Simulation summary

a-Bi2O3–ZrO2 (33.3 mol% Bi2O3, 66.7 mol% ZrO2) was studied in r2SCAN+rVV10 (remark: a learned potential made the glass; the cells have voids), where its harmonic heat capacity at 100 K equals 0.146 J/g·K, its harmonic heat capacity at 150 K equals 0.208 J/g·K, its harmonic heat capacity at 200 K equals 0.254 J/g·K, its harmonic heat capacity at 250 K equals 0.287 J/g·K, its harmonic heat capacity at 300 K equals 0.310 J/g·K and its harmonic heat capacity at 400 K equals 0.338 J/g·K. Within DFT (r2SCAN), Fe70Cr9P21 amorphous alloy (at.%) (remark: a learned potential made the glass) is found to have a harmonic heat capacity at 500 K of 0.477 J/g·K and a harmonic heat capacity at 600 K of 0.482 J/g·K. Within r2SCAN+rVV10, a-Hf0.8Si0.2O0.84N0.77 (remark: a learned potential made the glass) is found to have a harmonic heat capacity at 100 K of 0.114 J/g·K, a harmonic heat capacity at 150 K of 0.167 J/g·K, a harmonic heat capacity at 200 K of 0.210 J/g·K, a harmonic heat capacity at 250 K of 0.245 J/g·K, a harmonic heat capacity at 300 K of 0.271 J/g·K and a harmonic heat capacity at 400 K of 0.307 J/g·K. Within r2SCAN+rVV10, a-Si0.84B0.16O0.73N0.79 (remark: a learned potential made the glass) is found to have a harmonic heat capacity at 500 K of 0.996 J/g·K and a harmonic heat capacity at 600 K of 1.07 J/g·K. amorphous In66Zn34 oxide was studied in r2SCAN+rVV10 (remark: a learned potential made the glass), where its harmonic heat capacity at 500 K equals 0.447 J/g·K and its harmonic heat capacity at 600 K equals 0.458 J/g·K. Within r2SCAN+rVV10, amorphous Ge56Ti44 oxide (remark: a learned potential made the glass) is found to have a harmonic heat capacity at 100 K of 0.231 J/g·K, a harmonic heat capacity at 150 K of 0.347 J/g·K, a harmonic heat capacity at 200 K of 0.438 J/g·K, a harmonic heat capacity at 250 K of 0.510 J/g·K, a harmonic heat capacity at 300 K of 0.566 J/g·K and a harmonic heat capacity at 400 K of 0.642 J/g·K. amorphous Al53Mg47 oxynitride with 7% N was studied in r2SCAN+rVV10 (remark: a learned potential made the glass), where its harmonic heat capacity at 500 K equals 1.05 J/g·K and its harmonic heat capacity at 600 K equals 1.10 J/g·K. Within r2SCAN+rVV10, a-Sb16Te76Se8 (at.%) (remark: a learned potential made the glass) is found to have a harmonic heat capacity at 100 K of 0.173 J/g·K, a harmonic heat capacity at 150 K of 0.188 J/g·K, a harmonic heat capacity at 200 K of 0.194 J/g·K, a harmonic heat capacity at 250 K of 0.197 J/g·K, a harmonic heat capacity at 300 K of 0.199 J/g·K and a harmonic heat capacity at 400 K of 0.201 J/g·K. a-Si0.91Ca0.09O1.59N0.22 was studied in r2SCAN+rVV10 (remark: a learned potential made the glass; the cells have voids), where its harmonic heat capacity at 500 K equals 0.955 J/g·K and its harmonic heat capacity at 600 K equals 1.02 J/g·K. Within r2SCAN+rVV10, amorphous 55.4SiO2·44.6CaO (remark: a learned potential made the glass) is found to have a harmonic heat capacity at 100 K of 0.294 J/g·K, a harmonic heat capacity at 150 K of 0.447 J/g·K, a harmonic heat capacity at 200 K of 0.566 J/g·K, a harmonic heat capacity at 250 K of 0.659 J/g·K, a harmonic heat capacity at 300 K of 0.733 J/g·K and a harmonic heat capacity at 400 K of 0.840 J/g·K. Within r2SCAN+rVV10, a-In2O3–SiO2–WO3 (57.5 mol% In2O3, 22 mol% SiO2, 20.5 mol% WO3) (remark: a learned potential made the glass) is found to have a harmonic heat capacity at 100 K of 0.167 J/g·K, a harmonic heat capacity at 150 K of 0.240 J/g·K, a harmonic heat capacity at 200 K of 0.296 J/g·K, a harmonic heat capacity at 250 K of 0.338 J/g·K, a harmonic heat capacity at 300 K of 0.370 J/g·K and a harmonic heat capacity at 400 K of 0.411 J/g·K. amorphous Zn71Ge15W14 oxide was studied in r2SCAN+rVV10 (remark: a learned potential made the glass), where its harmonic heat capacity at 500 K equals 0.511 J/g·K and its harmonic heat capacity at 600 K equals 0.527 J/g·K. a-Al2O3–K2O–SiO2–SrO (44.6 mol% Al2O3, 20.7 mol% K2O, 26.4 mol% SiO2, 8.3 mol% SrO) was studied in r2SCAN+rVV10 (remark: a learned potential made the glass), where its harmonic heat capacity at 500 K equals 0.895 J/g·K and its harmonic heat capacity at 600 K equals 0.938 J/g·K. Within r2SCAN+rVV10, a-Al0.95La0.05O0.6N0.6 (remark: a learned potential made the glass) is found to have a harmonic heat capacity at 100 K of 0.190 J/g·K, a harmonic heat capacity at 150 K of 0.345 J/g·K, a harmonic heat capacity at 200 K of 0.487 J/g·K, a harmonic heat capacity at 250 K of 0.605 J/g·K, a harmonic heat capacity at 300 K of 0.699 J/g·K and a harmonic heat capacity at 400 K of 0.828 J/g·K. a-Ge38Te62 (at.%) was studied in r2SCAN+rVV10 (remark: a learned potential made the glass), where its harmonic heat capacity at 100 K equals 0.185 J/g·K, its harmonic heat capacity at 150 K equals 0.208 J/g·K, its harmonic heat capacity at 200 K equals 0.219 J/g·K, its harmonic heat capacity at 250 K equals 0.224 J/g·K, its harmonic heat capacity at 300 K equals 0.227 J/g·K and its harmonic heat capacity at 400 K equals 0.230 J/g·K. Within r2SCAN+rVV10, a-SiO2–CaO (83 mol% SiO2, 17 mol% CaO) (remark: a learned potential made the glass) is found to have a harmonic heat capacity at 100 K of 0.275 J/g·K, a harmonic heat capacity at 150 K of 0.425 J/g·K, a harmonic heat capacity at 200 K of 0.547 J/g·K, a harmonic heat capacity at 250 K of 0.649 J/g·K, a harmonic heat capacity at 300 K of 0.733 J/g·K and a harmonic heat capacity at 400 K of 0.860 J/g·K.